Calculated properties

- TiO2 (Fd-3m), (001)-plane biaxial strain: +2.4%, cell clamped out of plane: MACE-MPA-0 (machine-learned potential) energy relative to the unstrained structure 14.74 meV per atom, direction-averaged in-plane stress σip (positive for tension) 3.814 GPa